Simulation summary

reduced-density amorphous InGaZnO₄ (ρ = 4.75 g cm⁻³), Zn atom (bonded to 4 O; 3.02 Å from the defect) at interstitial H (charge -1; as a hydroxyl; nearest metals Ga at 2.3 Å, Zn at 2.5 Å, Ga at 2.7 Å, Ga at 2.8 Å and Zn at 3.0 Å)
functional: r²SCAN
remark: not checked against measurements; a learned potential made the glass; it may ionize in a larger cell; metals trap two of the electrons, and in HSE06 such forms are almost never as stable as charge +1; includes a lasting rearrangement of the glass; without the cell's charged background, about 0.2 eV higher per unit of positive charge; with the core hole its sign may differ
initial-state ΔBE(Zn 1s) vs. the Zn mean in the defect-free film: -0.53 eV
initial-state zinc 1s core-electron binding energy minus that of the same atom without the defect: 0.20 eV

corundum (alumina), Li interstitial, at the chemical-potential limit giving the lowest formation energy, Δμ(Li) = -1.19 eV (elemental reference)
functional: r2SCAN with HSE06 band edges
remark: a lower state may be missing; not checked against measurements
formation energy at the VBM for charge state +1: -2.82 eV
E_form (EF at midgap): 1.24 eV

Cl in place of one N atom 2.1 Å below the TiN(100) surface
functional: RPBE on rescaled rev-vdW-DF2 geometries
remark: the same calculation in rev-vdW-DF2 missed its lab check on pure metals
substitution energy (Cl taken from gaseous HCl minus ½ H2, N returned to gaseous NH3 minus 3/2 H2): 5.02 eV
ΔE_seg (this site minus the equivalent site at 4.3 Å depth): 0.61 eV

WF⁻ + OH channel of dissociative attachment to WF(OH) in the gas phase
functional: ωB97M-V//ωB97X-D3(BJ)
remark: not checked against measurements; a ground state's spin is unsure
thermodynamic threshold energy at 0 K: 4.24 eV

Rh (rhodium) [Fm3̄m, No. 225], free-standing (111) slab, 2.2 nm thick,, conduction along [101̄] at 300 K, 10 atomic planes thick
functional: PBEsol + non-self-consistent spin-orbit coupling on rescaled r2SCAN geometries
remark: not checked against measurements; functionals differ widely on its moments
ballistic conductance per unit width at E − EF = -0.2 eV: 54.2 G₀/nm
ballistic conductance per unit width at E − EF = -0.1 eV: 53.5 G₀/nm
ballistic conductance per unit width at E − EF = +0.1 eV: 51.2 G₀/nm
ballistic conductance per unit width at E − EF = +0.2 eV: 50.7 G₀/nm

dissociative ionization of gaseous PdO(OH) to PdO⁺ + OH + 2e⁻ by electron impact
functional: PBE0-D3(BJ)//ωB97X-D3(BJ)
remark: not checked against measurements
thermodynamic threshold energy at 0 K: 11.59 eV

gas-phase reaction Zr(NH2)(NMe2)3 → Zr(NH2)(NMe2)2 + NMe2
functional: a collision-limit estimate on ωB97M(2)//PBE0-D3(BJ)
remark: not checked against measurements
log10 of an upper bound on the high-pressure rate constant in s⁻¹ at 200 °C: -21.4
log10 of an upper bound on the high-pressure rate constant in s⁻¹ at 300 °C: -14.3
log10 of an upper bound on the high-pressure rate constant in s⁻¹ at 400 °C: -9.4

Yb-substituted wurtzite GaN (8.33% cation-site substitution), 0 GPa, one Ga₄₄Yb₄N₄₈ quasirandom supercell, spatially uniform +P to −P switching through P6_3/mmc
functional: r2SCAN+rVV10
remark: not checked against measurements
polarisation switching barrier: 415.5 meV per formula unit
ΔE between final and initial polarization states, E_final − E_initial, with dopants kept on their original sites: 0.2 meV per formula unit
½ΔP on switching, c-axis component: 128.3 μC/cm²